Within DFT-r2SCAN, Li2Ca6Fe2N5 (C2/m) is found to have a density of 2.83 g/cm³, an energy above competing phases of 53 meV/atom and a cohesive energy of 4.00 eV/atom. Within r2SCAN+rVV10, AlWReO8 (P3m1) is found to have a density of 5.57 g/cm³ and a cohesive energy of 6.18 eV/atom. Rb2HgNiCl6 (P-3m1) was studied in r2SCAN+rVV10, where its density equals 4.01 g/cm³, its energy above competing phases equals 43 meV/atom and its cohesive energy equals 3.03 eV/atom. Within r2SCAN+rVV10, tetradymite-type Hf2PTe2 (R-3m) is found to have a density of 8.64 g/cm³, an energy above competing phases of -7 meV/atom, a cohesive energy of 5.56 eV/atom and a states at Fermi level of 0.29 per eV per atom. Within DFT-r2SCAN, CsLiGe2 (Fd-3m) is found to have a density of 3.78 g/cm³, an energy above competing phases of 8 meV/atom and a cohesive energy of 2.82 eV/atom. BaSnS2 (P21/c) was studied in DFT-r2SCAN, where its density equals 4.48 g/cm³, its energy above competing phases equals -19 meV/atom and its cohesive energy equals 4.31 eV/atom. Measurements on it find a density of 4.65 g/cm³ (monoclinic, calculated from X-ray cell). Within DFT-r2SCAN, Lu3Ni2CuAl3 (P-62m) is found to have a density of 8.41 g/cm³, a cohesive energy of 4.68 eV/atom and a states at Fermi level of 0.59 per eV per atom. CaMoF6 (P4/mnc) was studied in r2SCAN+U, where its density equals 2.83 g/cm³ and its energy above competing phases equals -33 meV/atom. Within DFT-r2SCAN, Li3OsIr2 (P63/mmc) is found to have a density of 12.32 g/cm³, a cohesive energy of 4.63 eV/atom and a states at Fermi level of 0.51 per eV per atom. Within DFT-PBE, LaOs6B2C (I4/mmm) is found to have a density of 15.72 g/cm³, an energy above competing phases of 163 meV/atom, a cohesive energy of 7.56 eV/atom and a states at Fermi level of 0.74 per eV per atom. Within DFT-PBE, Ag3VO4 (I-42m) is found to have a density of 5.78 g/cm³, an energy above competing phases of 37 meV/atom and a cohesive energy of 4.26 eV/atom. ThWO2N2 (I41) was studied in r2SCAN+rVV10, where its density equals 9.69 g/cm³ and its cohesive energy equals 7.20 eV/atom. Within DFT-r2SCAN, NbMnB4 (Pbam) is found to have a density of 6.22 g/cm³, a cohesive energy of 6.16 eV/atom and a states at Fermi level of 0.30 per eV per atom. Within DFT-r2SCAN, Na2CdSe2 (Pbcn) is found to have a density of 3.90 g/cm³, an energy above competing phases of 27 meV/atom and a cohesive energy of 2.72 eV/atom. Within DFT-r2SCAN, ilmenite-type MnGeO3 (R-3) is found to have a density of 5.60 g/cm³, an energy above competing phases of -11 meV/atom and a cohesive energy of 5.02 eV/atom. In the lab, MnGeO3 (orthopyroxene (enstatite type), Pbca) shows a density of 4.777 g/cm³ (X-ray lattice constants). NaTaS2 (P63/mmc) was studied in DFT-r2SCAN, where its density equals 6.30 g/cm³, its energy above competing phases equals -44 meV/atom and its cohesive energy equals 5.11 eV/atom.